When antiperovskite Ho3InN is calculated with r2SCAN meta-GGA, the D_calc is 9.59 g/cm^3 and the total DOS at the Fermi energy is 0.37 per eV per atom.
We ran r²SCAN+rVV10 on Ba5As3 (space group P63/mcm) and found that its D_calc is 5.13 g/cm^3, its E_hull (compound itself excluded from the hull) is -20 meV per atom and its atomisation energy per atom is 3.83 eV/atom.
When Li4Ru (space group I4/mmm) is calculated with r2SCAN meta-GGA, the D_calc is 3.04 g/cm^3, the E_hull (compound itself excluded from the hull) is 535 meV per atom, the atomisation energy per atom is 1.98 eV/atom and the total DOS at the Fermi energy is 0.37 per eV per atom.
We ran DFT-LDA on CuRhO2 (space group R-3m) and found that its D_calc is 7.37 g/cm^3.
When LaTiNbO6 (space group Cc) is calculated with r2SCAN meta-GGA, the D_calc is 5.25 g/cm^3, the E_hull (compound itself excluded from the hull) is 20 meV per atom and the atomisation energy per atom is 6.94 eV/atom.
We ran r2SCAN meta-GGA on Ca4AsCl5 (space group Cmmm) and found that its D_calc is 2.47 g/cm^3, its E_hull (compound itself excluded from the hull) is 31 meV per atom and its atomisation energy per atom is 4.18 eV/atom.
When fluorite-type PtGa2 is calculated with r2SCAN meta-GGA, the D_calc is 10.61 g/cm^3 and the total DOS at the Fermi energy is 0.36 per eV per atom.
We ran r2SCAN meta-GGA on cubic perovskite CsCaF3 (space group Pm-3m) and found that its D_calc is 4.14 g/cm^3, its E_hull (compound itself excluded from the hull) is -11 meV per atom and its atomisation energy per atom is 4.82 eV/atom.